Simulation summary

Within GGA-PBEsol, CsRbLiInCl6 (space group F-43m) is found to have an atomic volume of 26 A^3/atom.